Computed values

Q: What does DFT (r2SCAN) give for Rh6PdPt5 in Immm?
A: The average Bader volume of Rh is 13.6 Å³, the average Bader volume of Pd is 13.8 Å³ and the average Bader volume of Pt is 15.6 Å³.

Q: What does DFT (r2SCAN) give for BaBeH4 in P42/nmc?
A: The average Bader volume of Ba is 26.6 Å³, the average Bader volume of Be is 2.2 Å³ and the average Bader volume of H is 12.1 Å³.

Q: What does DFT (r2SCAN) give for Ag4Sn in I4/m?
A: The average Bader volume of Ag is 18.0 Å³ and the average Bader volume of Sn is 20.4 Å³.

Q: What does DFT (r2SCAN) give for BaAgZnIn2 in Imm2?
A: The average Bader volume of Ba is 28.4 Å³, the average Bader volume of Ag is 25.8 Å³, the average Bader volume of Zn is 21.3 Å³ and the average Bader volume of In is 28.0 Å³.